{"compound": "alpha-AlF3", "space_group": "R-3c", "method": "r²SCAN (on a learned potential's structures, which DFT didn't relax again where its forces were small, with any size correction from that potential's own relaxations)", "3D F vacancy migration barrier [eV]": 0.59}
{"compound": "CaNbF6", "space_group": "R-3m", "system": "ion: F, by: vacancy, directions: 3", "method": "r²SCAN (on a learned potential's structures, which DFT didn't relax again where its forces were small, with any size correction from that potential's own relaxations)", "3D F vacancy migration barrier [eV]": 0.53}